Simulation summary

[r2SCAN] ThRhAs [F-43m]: strong-absorption onset (α = 10 μm⁻¹) = 1.451 eV, 589 nm reflectivity = 49.69 %, refractive index at a wavelength of 589 nm = 3.309, extinction coefficient κ (λ = 589 nm) = 2.783, refractive index at a wavelength of 193 nm = 1.817, extinction coefficient κ (λ = 193 nm) = 2.752
[PBEsol] Li₂HPSe₄ [P1, #1]: ΔEf = -0.48 eV/atom
[r2SCAN] CaPb₃Ge₂O₈ [C2, #5], -0.5% axial strain in the [010] direction: effective mass of electrons = 1.29 m₀
[PBEsol] MnPd₃Ni₁₂ [P4/mmm, #123]: second-order elastic constant C13 = 167.7 GPa, second-order elastic constant C33 = 281.1 GPa, second-order elastic constant C44 = 130.6 GPa, largest local magnetic moment (spin contribution) = 3.136 μB, ν (Hill average) = 0.304, longitudinal wave speed cL in a polycrystal = 5.826 km/s
[PBEsol] KRuBi2O6 [R3], -1.2% biaxial strain in the (0001) plane: calculated energy gap = 0.00 eV
[SevenNet-0 (machine-learned potential)] Fe₆GaMg [P4/mmm, #123]: polycrystalline shear modulus in the Voigt-Reuss-Hill approximation = 38.09 GPa, Young's modulus (Voigt–Reuss–Hill average) = 104.4 GPa, second-order elastic constant C11 = 156.9 GPa, second-order elastic constant C12 = 122.5 GPa, second-order elastic constant C13 = 124.1 GPa, second-order elastic constant C33 = 150.2 GPa
[HSE06+D3(BJ)] NbPtSe₃Te [Cm, #8]: calculated energy gap = 0.00 eV
[PBEsol+DMFT] ilmenite-type ZnTiO3 [R-3], -1% uniaxial strain along [0001]: largest persistent d-electron local moment in the paramagnet = 0.000 μB, largest instantaneous d-shell moment m_inst = 1.171 μB
[SOGGA] CeMn₃B₂ [P6/mmm, #191]: ΔEf = -0.35 eV/atom
[HSE06] V5S8 [C2/m], +1.5% biaxial strain in the (100) plane: calculated energy gap = 0.80 eV
[PBEsol] Hf3ZrC2S2 [P3m1]: calculated energy gap = 0.00 eV
[r2SCAN] Sr3Pb3N2Bi2 [P-3m1], at 4 GPa: volume strain εV = -8.729 %
[MS-PBEl] Ba₂TaPbO₆ [P4/mmm, #123]: near-Fermi-level density of states (DOS, window half-width ≈ 0.2 eV) = 0.077 states/eV per atom
[HSE06+D3] SNF₃ [Pnma, #62] (remark: doubtful: two programs disagree under rev-vdW-DF2): cell volume per atom = 15.3 Å³ per atom
[WC] Ru₂Al₃ [I4/mmm, #139], +1.5% [100] uniaxial strain, lateral dimensions fixed (remark: doubtful: the average over energy may be far from the value at the Fermi level itself, and can even change the other way): near-Fermi-level density of states (DOS, window half-width ≈ 0.2 eV) = 0.260 states/eV per atom
[r2SCAN] PbSn₂CdTe₄ [Pmm2, #25]: mass density = 6.938 g/cm3, average nearest-neighbor distance ⟨dNN⟩ = 3.120 Å, unit cell dimension a = 4.486 Å, unit cell dimension b = 6.366 Å, unit cell dimension c = 8.947 Å, ⟨dNN⟩ (Cd site, 2-fold coordination) = 3.048 Å